formula	space group	case	method	remark	transition-state energy for migration along the c axis, referenced to the unreconstructed defect [eV]
dizirconium silicide	I4/mcm	V_Zr-V_Si divacancy	r²SCAN	this method missed its lab check on diffusion in compounds; its lowest form is 2 × Si vacancy plus Si on Zr's site; uses lower magnetic states in which it wasn't relaxed	0.91